Crystal  Space group  Functional  Remark  Mixing energy relative to Fe₃NiB₄ and Fe₃PtB₄ in the Imm2 structure [meV/atom]
Fe₆NiPtB₈  C2  LDA  doubtful: it includes the strain energy of another functional's geometry  5.422